Simulation summary

With DFT (LDA), we obtain for the 4-formula-unit SrTiO3 perovskite supercell with 1 Zr substituted for Ti ((110) epilayer on SrRuO3 with no strain relaxation, space group P1, pseudocubic axes chosen so that a ≤ b) (remark: the same calculation in PBEsol on the r2SCAN+rVV10 structure missed its lab check; for one orientation of the dopants) an optical permittivity along a of 5.72, an optical permittivity along b of 5.74 and an optical permittivity along c of 5.75. Calculations on gaseous Ti(NCO)(NMe2)3 with PBE0-D3(BJ) yield a shortest Ti-N distance (centre to ligand) of 1.875 Å, a longest Ti-N distance (centre to ligand) of 1.958 Å, an intrinsic atomic orbital charge on the central Ti of 1.32 e and a Bader charge on the central Ti of 2.13 e. With transition-state theory on PBE0-D3(BJ) with Lindemann falloff, we obtain for the gas-phase reaction Si(CH3)3(N(C(CH3)(NCH3))(CH3)) → CH3NC(CH3)NCH2 + SiH(CH3)3 (remark: the same calculation in ωB97M-V missed its lab check on main-group rates) a log10 of the rate constant in s⁻¹ (300 °C, in 100 Pa of N2) of -14.4. With r2SCAN + Boltzmann transport with a constant relaxation time, we obtain for sudburyite (PdSb) (cell and coordinates from the r²SCAN meta-GGA) (remark: this method missed its lab check on Hall coefficients for a constant mean free path) an ordinary weak-field Hall coefficient at 295 K (negative if electron-like) (field along a) of 0.050 ×10⁻¹⁰ m³/C, an ordinary weak-field Hall coefficient at 295 K (negative if electron-like) (field along c) of -1.13 ×10⁻¹⁰ m³/C and an ordinary weak-field Hall coefficient at 295 K (negative if electron-like) (averaged over directions) of -0.344 ×10⁻¹⁰ m³/C. With transition-state theory on rev-vdW-DF2//r2SCAN+rVV10, we obtain for bis(ethylcyclopentadienyl)ruthenium adsorbed on a full inhibitor layer of trichloro(propyl)silane (bound by Si(nPr)Cl3 → SiC3H7Cl2* + Cl*; 2.0 per nm²) on clean Cu(111) (1.48 nm² periodic slab, gas held at 10 Pa) (remark: not checked against measurements; with estimated vibrations) a log10 of the equilibrium fractional coverage by the intact molecule, ignoring reactions (250 °C) of -7.6. Calculations on YMgCu4 intermetallic (F-43m, No. 216) with RPBE + Boltzmann transport (remark: the same calculation in r2SCAN missed its lab check) yield an electron mean free path at 295 K, as ρλ over the phonon-limited resistivity of 9.80 nm and a current-weighted electron mean free path at 295 K of 10.6 nm. With r2SCAN+rVV10, we obtain for a free-standing (110) film of 6 cation layers cut from tetragonal (P42/nmc) HfO2 (indexed on a 3.6 × 3.6 × 5.2 Å cell, at +1.5% biaxial strain, bare, held to its symmetry) (remark: not checked against measurements; keeps its phase only while its symmetry is held) a surface energy (mean of both faces, relative to the equally strained crystal) of 2.38 J/m2, an energy relative to the bulk monoclinic (P21/c) phase without strain of 811.2 meV per cation, an energy above the lowest structure found for this film of 202 meV per cation and a magnitude of the difference between its faces' vacuum levels of 0.00 eV. Calculations on interstitial palladium in Si2ON2 (Cmc21, No. 36) with DD-RSH-CAM (remark: a lower state may be missing; less sure for a partly filled d or f shell; a charge may not be stable; the carriers may be the host's own; the host's gap may be too wide; this method missed its lab check) yield a transition level above valence band (-2/-4) of 7.92 eV and a transition level below conduction band (-2/-4) of 0.19 eV. Calculations on an O atom (bonded to 2 Al at 1.81 to 1.90 Å and 1 Ga at 1.87 Å; 2.7 Å from the defect's centre; 0.8 Å into the amorphous Al2O3 from the interface at the Ga face (0001) of GaN) at an O vacancy (charge 0; 0.8 Å into the amorphous Al2O3 from the interface at the Ga face (0001) of GaN) in a stack of Al2O3/GaN(0001) with DFT-HSE06 (remark: one small model of the interface; the glass has partly ordered) yield an intrinsic-atomic-orbital (IAO) charge of O (ground state) of -0.83 e. With detailed balance with unit sticking on RPBE//rev-vdW-DF2, we obtain for HCN adsorbed on Al-terminated RuAl(100) (remark: the same calculation in rev-vdW-DF2 missed its lab check on binding energies) a log10 of the desorption rate constant in s⁻¹ (200 °C) of 9.3, a log10 of the desorption rate constant in s⁻¹ (300 °C) of 10.7 and a log10 of the desorption rate constant in s⁻¹ (400 °C) of 11.7. Calculations on a surface Ta atom (bonded to H and 4 N, and to Si of the adsorbate; 0.6 Å below the adsorbate-free surface's top heavy atom) beside reacted SiH3(NiPr2) (split into C6H16NSi (on N and Ta) and H (on Ta)) on adsorbate-free cubic-phase TaN(100) with structural distortion (coverage 0.65 × 10¹⁴ cm⁻²) with RPBE ΔSCF on r2SCAN+rVV10 geometries (remark: its lab check passed, but had no case like this; the thin slab distorts; the surface is metastable, as it has a lower form; the slab is probably too thin, so it may be 0.4 eV off; other products may be lower) yield a core-level Ta 4f7/2 binding-energy shift (relative to the substrate's own line) of -0.81 eV. Calculations on C on O's site next to N on O's site in beta-Ga2O3 (C2/m) (charge 0, spin 1/2, on the O site with 3 Ga at a mean 1.87 Å and the O site with 3 Ga at a mean 1.87 Å, about Cs symmetry, nucleus: N with 1 C at 1.43 Å and 3 Ga at 1.97 to 2.06 Å, part of the defect, 1.43 Å from the atom with the most spin) with DFT-HSE06 (remark: this charge is never the stable one; the sign means little, as η is near 1) yield a quadrupole coupling eQVzz/h of ¹⁴N of -1.89 MHz and a field-gradient asymmetry η of 0.90. With DFT-HSE06, we obtain for a Hf atom (bonded to 7 O at 1.99 to 2.62 Å; 0.3 Å into the amorphous HfO2 from the interface) in a stack of amorphous HfO2 on amorphous Al2O3 (remark: one small model of the interface) an intrinsic-atomic-orbital (IAO) charge of Hf (ground state) of 1.60 e. Calculations on SiF3N(CH3)2(ads) → N(CH3)2(ads) + SiF3(ads) on C54-phase TiSi2(111) with Si termination with r2SCAN+rVV10//rev-vdW-DF2 (remark: not checked against measurements) yield a reaction energy (each species adsorbed separately) of -0.26 eV. With transition-state theory on optB88-vdW//r2SCAN+rVV10, we obtain for pentakis(dimethylamido)tantalum adsorbed on a full inhibitor layer of (dimethylamino)trimethylsilane (bound by SiMe3(NMe2) + H* → SiC3H9* + C2H7N; 0.7 per nm²) on methylated a-SiO2 representing SiOCH, with surface densities of 2.8 nm⁻² for Si-CH3 and 1.4 nm⁻² for OH (1.45 nm² supercell) (remark: not checked against measurements; one patch of a glass that a learned potential made; the slab may have a lower form; with estimated vibrations) a log10 of the rate constant of molecular desorption in s⁻¹ (150 °C) of 7.7, a log10 of the rate constant of molecular desorption in s⁻¹ (250 °C) of 10.0 and a log10 of the rate constant of molecular desorption in s⁻¹ (350 °C) of 11.5. Calculations on a Si atom (bonded to 3 O at 1.61 to 1.66 Å and 1 Si at 2.52 Å; 1.2 Å from the defect's centre; 2.4 Å into the amorphous SiO2 from the Si0.75Ge0.25/SiO2 interface at the channel's upper face) at an O vacancy (charge 0; 2.2 Å into the amorphous SiO2 from the Si0.75Ge0.25/SiO2 interface at the channel's upper face) in a stack of HfO2/SiO2 on Si0.75Ge0.25(001) strained to Si with r2SCAN ΔSCF on HSE06 geometries (remark: atoms' shifts narrowly missed their lab check; one small model of the interface; the alloy is an ordered stand-in; the frozen core made Si's shifts 12% too large in test molecules) yield a core-level Si 2p binding-energy shift (relative to the same atom without the defect) of -0.78 eV. Calculations on the gas-phase oxidative addition Pt(CH3)2 + N2H4 → Pt(CH3)2(NH2)2 with ωB97M-V//ωB97X-D3(BJ) (remark: this method missed its lab check on activation energies; spin-contaminated) yield a transition-state enthalpy at 298 K (relative to the separated reactants, singlet path, step 2 of 2) of 63.4 kJ/mol. With rev-vdW-DF2, we obtain for the dehydrogenation of HCOOH* to HCOO* by adsorbed N,N'-dimethylacetamidinate to form the adsorbed amidine on Ru(0001) (HMe-amd: N,N'-dimethylacetamidine, Me-amd: N,N'-dimethylacetamidinate) a O-H distance in the transition state (breaking bond) of 1.15 Å, a N-H distance in the transition state (forming bond) of 1.40 Å, a magnitude of the transition state's imaginary frequency (rigid slab) of 684 cm-1, a net Bader charge on the adsorbate in the transition state of -0.84 e and a zero-point correction to the forward barrier of -0.11 eV. Calculations on formation of cyclo[C(CCH)CCHCHCH]* and O* from cyclo[C(CCHO)CCHCHCH]* on the Rh(211) facet with harmonic transition-state theory on optB88-vdW//rev-vdW-DF2 (remark: the same calculation in rev-vdW-DF2 missed its lab check on barriers) yield a log10 of the forward rate constant in s⁻¹ (200 °C) of -0.3, a log10 of the forward rate constant in s⁻¹ (300 °C) of 2.1, a log10 of the forward rate constant in s⁻¹ (400 °C) of 3.8 and a log10 of the backward rate constant in s⁻¹ (300 °C, per site at unit coverages) of -0.3. With DFT-HSE06, we obtain for the complex formed by interstitial hydrogen and interstitial nitrogen in 4H-SiC (ground-state configuration in each charge state) (remark: not checked against measurements) a lowest principal value of the elastic dipole (positive if it expands the crystal) (charge +1, Fermi level at the valence band top) of 7.6 eV, a middle principal value of the elastic dipole (positive if it expands the crystal) (charge +1, Fermi level at the valence band top) of 12.6 eV and a highest principal value of the elastic dipole (positive if it expands the crystal) (charge +1, Fermi level at the valence band top) of 31.2 eV. With ωB97M-V//ωB97X-D3(BJ), we obtain for the gas-phase dissociation WOCl4(PMe3)⁺ (in loosely held pieces) → WOCl3(PMe3)⁺ + Cl (remark: not checked against measurements) a dissociation energy at 0 K of 1.14 eV. Calculations on the reaction Al-O + HF → Al-F + H-O of one molecule with one Al-O bond in Zr2Al2O7 in non-crystalline form (one reaction site chosen for a low transition state: 1.75 Å bond, attacked Al 4-fold coordinated by O, leaving O linked to 2 Al and 1 Zr, making angles of 108° and 112° with the bond) with PBE0-D3(BJ) on r2SCAN+rVV10 geometries (remark: the same calculation in r2SCAN+rVV10 missed its lab check on reaction energies; a learned potential made the glass; other bonds change too; the search is unsure in glasses with a metal; the molecule falls apart with no barrier; the attacked bond doesn't fully break) yield a reaction energy (from the free gas and the empty glass, negative if favourable) of -1.04 eV. Calculations on anatase TiO2 with 2 Al for Ti and 1 O vacancy in 12 formula units (one quasi-random cell, stress-free, space group P1) with r2SCAN+rVV10 (remark: not checked against measurements) yield a share of O in the valence band edge of 0.96, a share of Ti in the conduction band edge of 0.93 and a share of O in the conduction band edge of 0.07. Calculations on an isolated pair of neutral Zr and Tl atoms (lowest electronic state found, relative to the separate atoms) with scalar-relativistic ωB97M-V (remark: not checked against measurements; lacks spin-orbit coupling, which matters here) yield an interaction energy (1.8 Å apart) of 11.83 eV, an interaction energy (2 Å apart) of 4.955 eV, an interaction energy (2.2 Å apart) of 1.762 eV, an interaction energy (2.4 Å apart) of 0.073 eV and an interaction energy (2.6 Å apart) of -0.740 eV. Calculations on Zr(NMe2)4 adsorbed on β-Si3N4(0001) with 6.0 F and 6.0 NH per nm² (intact molecule, surface coverage 0.67 nm^-2) with r2SCAN+rVV10 (remark: at best metastable, as a reacted form is lower in r2SCAN+rVV10) yield a shortest nonbonded distance from adsorbate Zr to surface N of 3.58 Å, a largest change in Zr-N bond length on adsorption of 0.030 Å and a largest change in C-N bond length on adsorption of 0.011 Å. With r2SCAN+rVV10, we obtain for polar orthorhombic (Pca21) HfO2 with Sr on 6.25% of the cation sites and compensating vacancies on 3.12% of the O sites ((111) layer strained biaxially by -2%, random alloy modelled by a single Hf30Sr2O62 SQS, no domain walls, long axis as 1 and polarization direction as 3, fluorite taken as the nonpolar reference) (remark: not checked against measurements) a piezoelectric constant e33 of -1.83 C/m², a piezoelectric constant e31 of -0.83 C/m², a piezoelectric constant e32 of -1.90 C/m², a piezoelectric constant e15 of -0.16 C/m² and a piezoelectric constant e24 of 0.54 C/m². With r2SCAN+rVV10, we obtain for ZrCl4 on Si(100)(2×1) with a single NH2 and a single H on each dimer, the NH2 groups aligned on one side of the row (intact molecule, surface coverage 0.85 nm^-2) a shortest bond from adsorbate Zr to surface N of 2.44 Å and a largest change in Zr-Cl bond length on adsorption of 0.114 Å. With DFT-r2SCAN, we obtain for a Ga atom (with a share of the trapped electrons; neighbours O at 1.85, 1.88 and 2.02 Å; nearest metal In at 2.88 Å; 1.4 Å from the defect) at an O vacancy (charge 0; the missing O was bonded to 2 In and 1 Ga; nearest metals Ga at 1.4 Å, In at 1.7 Å, In at 2.3 Å, Ga at 3.3 Å and Zn at 3.8 Å) in InGaZnO4 in a low-density amorphous state at 4.75 g/cm³ (remark: such values missed their lab check; a learned potential made the glass) a quadrupole coupling C_Q of ⁷¹Ga of 25.3 MHz and a field-gradient asymmetry η of 0.34. With DFT (LDA), we obtain for Pca2₁ ZrO2 with 12.5% Sc on cation sites and 6.25% F on anion sites (stress-free, single Zr28Sc4O60F4 special quasirandom structure, lowest-barrier path found without constraints for polarization reversal in 32 formula units) (remark: not checked against measurements) a switching barrier of 44.4 meV per formula unit. Calculations on an O atom (bonded to 2 In and 1 Ga; 2.92 Å from the defect) at an O vacancy holding one H (charge -1; as H on metal; the missing O was bonded to 4 In; nearest metals In at 2.1 Å, In at 2.3 Å, In at 2.3 Å, In at 2.6 Å and Ga at 3.1 Å) in amorphous indium gallium oxide with an atomic In:Ga ratio of 1:1 with HSE06 on r2SCAN geometries (remark: such values missed their lab check; a learned potential made the glass; it may ionize in a larger cell; metals trap two of the electrons, and in HSE06 such forms are almost never as stable as charge +1; the sign means little, as η is near 1) yield a quadrupole coupling C_Q of ¹⁷O of -3.32 MHz. Calculations on a perovskite CaTiO3 supercell of 8 formula units with 2 Ti replaced by Y and 1 O removed (most stable of the configurations tested, unstressed, P1 space group) with DD-PBE0 on r2SCAN+rVV10 geometries (remark: not checked against measurements) yield a calculated band gap of 5.13 eV. With optB88-vdW//rev-vdW-DF2, we obtain for SiCl adsorbed on Si-terminated Mo3Si(110) (remark: the same calculation in rev-vdW-DF2 missed its lab check) a formation energy (against SiH4(g), HCl(g) and H2(g)) of -1.42 eV.